Ca-Cr-Rh compound CaCrRh2 (P4/mmm, No. 123), at 9 GPa
functional: PBEsol
orbital magnetic moment of the most magnetic element: 0.025 μB

ordered Cd0.8Zn0.2Se0.6S0.2Te0.2 (C2, No. 5), Imm2 order with 40% unlike pairs
functional: PBEsol
remark: doubtful: it relaxed to a cell whose proportions differ from the given one's by over 8%
atomic volume: 27 Å³/atom

W3GaC2 (P63/mmc)
functional: HSE06
atomic volume: 12 Å³/atom

Ga2PN (Amm2)
functional: r²SCAN+rVV10
remark: doubtful: two programs disagree under rev-vdW-DF2
b-axis lattice constant: 6.106 angstrom

YAgAl (C2/m)
functional: PBEsol
transverse elastic wave velocity in the polycrystal: 2.611 km/s
Debye temperature from elastic wave velocities: 314.9 K

Hf4IrZn3 (Pmmm)
functional: optB88-vdW
remark: doubtful: it includes the strain energy of another functional's geometry
formation enthalpy: -0.4 eV per atom

Zr4N5 (zirconium nitride) (I4/m, No. 87), +1.6% biaxial strain in the (001) plane
functional: PBEsol
D(E) averaged from about 0.2 eV below to about 0.2 eV above E_F: 0.205 states/eV per atom
E_strain: 6.285 meV/atom
average in-plane stress (σ_xx + σ_yy)/2 (tensile > 0): 4.627 GPa

Pt5Ag (P4/mmm), -0.8% biaxial strain in the (100) plane
functional: LDA
atomic volume: 15 Å³/atom

ZnGeO3 (Amm2, No. 38)
functional: evGW@r²SCAN
calculated E_g (direct): 4.939 eV

Cu-Sn-Bi compound CuSn2Bi (P2_1/m, No. 11)
functional: PBEsol
volumetric mass density: 9.208 g/cc
average nearest-neighbor distance ⟨d_NN⟩: 2.847 angstrom
a: 4.040 angstrom
b-axis lattice constant: 8.331 angstrom
lattice constant c: 5.772 angstrom
lattice angle β of the conventional cell: 108.8 deg

Zn8Si (I4/mmm)
functional: PET-OMAD-S (machine-learned potential)
formation enthalpy: 0.1 eV per atom

K2LiGaF6 (Fm-3m), at 10 GPa
functional: r²SCAN
remark: doubtful
m_h* (harmonic average over directions): 2.259 m0